Simulation summary

According to r2SCAN, GaRuNiHf (F$\bar{4}$3m, #216) has a net magnetization of 0.15 μB/atom. At the r2SCAN+U level, MnEuKO$_{3}$ (Cmcm, #63) shows a net magnetization of 0.00 μB/atom. According to r2SCAN, TcAg$_{3}$I$_{2}$F$_{6}$ (P$\bar{1}$, #2) has a net magnetization of 0.17 μB/atom. According to r2SCAN+U, K$_{2}$Cu$_{3}$ZnP$_{3}$O$_{12}$F (P2$_{1}$/m, #11) has a net magnetization of 0.00 μB/atom. At the r2SCAN+rVV10 level, MnN$_{2}$O$_{2}$ (P2$_{1}$/m, #11) shows a net magnetization of 0.00 μB/atom. According to r2SCAN+rVV10, InY$_{3}$P (Pnma, #62) has a net magnetization of 0.17 μB/atom. According to r2SCAN, Sc8IrSn2 (C2/m) has a net magnetization of 0.00 μB/atom. According to r2SCAN, RuFeV$_{6}$ (Pm$\bar{3}$, #200) has a net magnetization of 0.00 μB/atom. According to r2SCAN, GaFe$_{5}$Hf$_{2}$B$_{2}$ (Pbam, #55) has a net magnetization of 0.00 μB/atom. According to r2SCAN, Cu$_{4}$Yb$_{3}$Ge$_{4}$ (Immm, #71) has a net magnetization of 0.09 μB/atom. At the r2SCAN level, CrAg$_{6}$F$_{12}$ (R$\bar{3}$, #148) shows a net magnetization of 0.00 μB/atom. At the r2SCAN+U level, Ba2SrCu3O6 (P4/mmm) shows a net magnetization of 0.00 μB/atom. According to r2SCAN+U, Fe$_{2}$(TeO$_{3}$)$_{3}$ (ferric tellurite) (Pnma, #62) has a net magnetization of 0.00 μB/atom. At the r2SCAN level, ScMnRbS$_{3}$ (Cmcm, #63) shows a net magnetization of 0.00 μB/atom. At the r2SCAN level, OsCa$_{3}$NaO$_{6}$ (R$\bar{3}$c, #167) shows a net magnetization of 0.00 μB/atom. At the r2SCAN+rVV10 level, ZrTl$_{3}$Br$_{6}$ (P2$_{1}$/c, #14) shows a net magnetization of 0.10 μB/atom. At the r2SCAN level, CrNiGe (P-62m) shows a net magnetization of 0.00 μB/atom. According to r2SCAN, Rh$_{3}$Y$_{7}$ (P6$_{3}$mc, #186) has a net magnetization of 0.03 μB/atom. At the r2SCAN level, La2SnSi (Amm2) shows a net magnetization of 0.04 μB/atom. At the r2SCAN+U+rVV10 level, Fr3CoCl5 (I4/mcm) shows a net magnetization of 0.33 μB/atom. At the r2SCAN level, AuPd$_{7}$ (Fm$\bar{3}$m, #225) shows a net magnetization of 0.28 μB/atom. At the r2SCAN level, Ni$_{8}$Fe$_{2}$Ge (C2/m, #12) shows a net magnetization of 0.95 μB/atom. According to r2SCAN, Zn$_{2}$AgK$_{3}$F$_{9}$ (P$\bar{3}$m1, #164) has a net magnetization of 0.07 μB/atom. According to r2SCAN, Mn$_{7}$W$_{6}$ (R$\bar{3}$m, #166) has a net magnetization of 0.00 μB/atom. At the r2SCAN level, Ni$_{3}$Mn$_{2}$Si (P6$_{3}$/mmc, #194) shows a net magnetization of 0.00 μB/atom. According to r2SCAN, GaNi$_{8}$Hf$_{3}$ (R3m, #160) has a net magnetization of 0.02 μB/atom. At the r2SCAN level, Zn$_{3}$Co$_{2}$La (Pmma, #51) shows a net magnetization of 0.00 μB/atom. At the r2SCAN level, IrHg$_{2}$Na$_{3}$O$_{6}$ (C2/m, #12) shows a net magnetization of 0.00 μB/atom. According to r2SCAN, Sn$_{6}$Ir$_{4}$Sc (I$\bar{4}$2m, #121) has a net magnetization of 0.00 μB/atom. At the r2SCAN+rVV10 level, Eu$_{4}$Cs$_{3}$Cl$_{12}$ (Im$\bar{3}$, #204) shows a net magnetization of 1.42 μB/atom. At the r2SCAN+U+rVV10 level, CsRbFeI4 (P-1) shows a net magnetization of 0.00 μB/atom. At the r2SCAN level, MnAsTe (P2$_{1}$/c, #14) shows a net magnetization of 1.33 μB/atom.